First-principles data

| Compound | Symmetry | Method | ρ [g/cm3] | E_compound − E_competing phases [meV atom⁻¹] | Cohesive energy per atom [eV/atom] | DOS at the Fermi level [per eV per atom] |
|---|---|---|---|---|---|---|
| ThCr2Si2-type BaPd2As2 | I4/mmm | r²SCAN | 7.80 | 25 | 4.02 | 0.42 |